{"compound": "1T-HfS2", "space_group": "P-3m1", "system": "element: S", "method": "r2SCAN+D4", "E_f(V_S) at the surface [eV]": 4.35}